Calculations on the removal of one surface atom as GeCl2(g) on O/Cl-Ge(111) (one Cl atop every surface Ge, 21.7 O per nm²) (1.25 nm² supercell) with rev-vdW-DF2//r2SCAN+rVV10 (remark: not checked against measurements; a rebuilt layer, which a real surface needn't reach; an upper bound) yield a removal energy (at the easiest site found, with any ligands taken from the surface) of 4.60 eV.